DFT (PBE) gives RuNiGeSi (space group Pm) (-1% biaxial strain in the (001) plane) an energy relative to the unstrained cell of 2.701 meV/atom and a mean in-plane stress, positive in tension of -3.117 GPa.
SevenNet-l3i5 (machine-learned potential) gives R-phase BiFeO₃ (+1% biaxial strain in (0001), no Poisson relaxation) an energy relative to the unstrained cell of 2.349 meV/atom and a mean in-plane stress, positive in tension of 2.885 GPa.
PET-OMat-S (machine-learned potential) gives Ca₃P₂ (space group #164) (-1% axial strain in the [11-20] direction) an energy relative to the unstrained cell of 0.365 meV/atom and a uniaxial stress, positive in tension of -0.438 GPa.
PET-OMat-S (machine-learned potential) predicts that GaAlN₂ (space group #8) (+2% biaxial strain in (100), no Poisson relaxation) has an energy relative to the unstrained cell of 11.66 meV/atom and a mean in-plane stress, positive in tension of 8.013 GPa.